r²SCAN+D3(BJ) predicts that a 2D form of ordered BiOBr0.5Cl0.5 (Imma, #74) (N = 2 layers) has a valence band maximum below the vacuum level of 7.50 eV.

DFT-r2SCAN gives a neutral Te_Mo center in ordered W0.5Mo0.5Te2 (P-6m2, #187) (24-atom simulation cell, with respect to the elemental phases) (remark: doubtful: it includes the strain energy of another functional's geometry) an energy of formation of 3.45 eV.

DFT-PBEsol gives Co2NiSi6 (I4/mmm, #139) a calculated energy gap of 0.00 eV.

optB88-vdW predicts that Si2CGe (Cm, #8) has a density of electronic states g(E) within roughly 0.4 eV on either side of the Fermi level of 0.120 states/eV per atom.

SevenNet-0 (machine-learned potential) predicts that the (10-10) face of Tl4V2O7 (P-3m1, #164) (film thickness 5.3 Å) has a surface energy σ of 0.18 J/m².

DFT (LDA) predicts that NaLiCu2TiSe4 (P-42m, #111) (remark: doubtful) has a directionally averaged hole effective mass (harmonic mean) of 0.684 mₑ.

MACE-MPA-0 (machine-learned potential) predicts that a sheet of Ta3SeS5 (remark: doubtful: the cell and its end members may not have kept one structure) has a mixing energy relative to isostructural TaS2 and TaSe2 sheets of 0.371 meV per atom.

DFT (LDA) gives Li4SiO4 (Cmcm, #63) a me* of 0.65 mₑ.